First-principles data

| compound | space group | system | method | remark | result |
|---|---|---|---|---|---|
| Li2NiZrO4 | I-4m2 | - | r2SCAN+U | - | electrons per atom (filled shells, Ni 3d) 8.2; band centre from the valence band top (filled shells, Ni 3d) -2.61 eV; electrons per atom (filled shells, Zr 4d) 1.8; band centre from the valence band top (filled shells, Zr 4d) -3.81 eV; electrons per atom (filled shells, O 2p) 5.1; band centre from the valence band top (filled shells, O 2p) -2.54 eV |
| Pb2B2O5 | P1 | - | r2SCAN meta-GGA | - | mean Bader charge (Pb) 1.37 e; mean Bader charge (B) 2.42 e; mean Bader charge (O) -1.52 e |
| Pd12In3Al | P4/mmm | - | r2SCAN meta-GGA | - | colour CIELAB (L*) 86; colour CIELAB (a*) -2; colour CIELAB (b*) 6; colour CIELAB (C*) 7 |
| Na3GdMn3O3(AsO4)3 | P63/m | - | r2SCAN+U shifted to the HSE06 gap | - | refractive index at long wavelengths 1.84; electronic permittivity 3.38; refractive index at 589 nm 1.89; birefringence at long wavelengths 0.094; birefringence at 589 nm 0.113; Abbe number 21 |
| TiMoAuAl | Pmmm | - | r2SCAN meta-GGA | - | shear modulus 73.9 GPa; Young's modulus 195 GPa; Poisson ratio 0.32; density 9.81 g/cm³; hydrostatic bulk modulus 179 GPa; universal anisotropy index 0.89 |
| LiAgCu2Cl4 | I-42m | - | r2SCAN meta-GGA | - | volume 21.1 Å³ per atom |
| Zr4GaGe3 | Pm | - | r2SCAN meta-GGA | - | plasma frequency 3.04 eV; rms Fermi velocity 4.02 ×10⁵ m/s; resistivity times mean free path 22.9 ×10⁻¹⁶ Ω m²; lowest plasma frequency 2.35 eV; highest plasma frequency 3.73 eV; resistivity times mean free path along best axis 15.4 ×10⁻¹⁶ Ω m² |
| BaSnCl6 | Cc | - | r2SCAN+rVV10 | - | volume 29.7 Å³ per atom |
| MgAu8Sn2 | Immm | - | r2SCAN meta-GGA | - | mean Bader basin volume (Mg) 5.5 Å³; mean Bader basin volume (Au) 20.9 Å³; mean Bader basin volume (Sn) 19.8 Å³ |
| GdPuH2I4 | P-6m2 | 155Gd Mössbauer parameters | r2SCAN+rVV10 | - | isomer shift against a source in SmPd3 (Gd) 0.64 mm/s; quadrupole coupling (Gd) 2.67 mm/s; field gradient Vzz (Gd) 6.08 ×10²¹ V/m²; field gradient's asymmetry (Gd) 0.04 |
| CaMgPd4Sn2 | R-3m | - | r2SCAN meta-GGA | metallic, and in good metals electrons carry most of the heat | bulk over shear modulus 2.30; longitudinal sound speed 3.83 km/s; transverse sound speed 2.01 km/s; mean sound speed 2.25 km/s; Debye temperature 254 K; minimum lattice thermal conductivity 0.63 W/(m K) |
| ZrCuSn | P63/mmc | - | r2SCAN meta-GGA | - | states at the Fermi level 0.33 per eV per atom |
| Tl2AgI3 | R-3 | - | r2SCAN+rVV10 | - | nearest neighbours (Ag–I) 2.78 Å; nearest neighbours (Ag–Ag) 3.10 Å; nearest neighbours (Tl–I) 3.42 Å |
| Mg2ZrSn | P4/mmm | - | r2SCAN meta-GGA | - | unscreened plasma energy of free electrons 4.03 eV; least unscreened plasma energy over polarisations 3.56 eV; lowest plasmon 14.00 eV; sunlight absorbed by an opaque piece 47 %; daylight through a 10 nm film 31 %; width of hyperbolic range 0.00 eV |
| As2Te2Se | R-3m | - | r2SCAN+rVV10 | - | field gradient Vzz (Se) 3.02 ×10²¹ V/m²; field gradient's asymmetry (Se) 0.00 |
| PbTaS2 | P63/mmc | - | r2SCAN meta-GGA | - | permittivity at 633 nm (ε1) 2.8; permittivity at 633 nm (ε2) 8.5 |